- YPd₂Si (101̄0) surface (P6₃/mmc, no. 194), d_slab = 3.7 Å: hybrid DFT (HSE06) calculated electronic band gap 0.0 eV
- La2Cu2O5 (Pbam), (100) surface, 8.1 Å film: hybrid DFT (HSE06) calculated electronic band gap 0.0 eV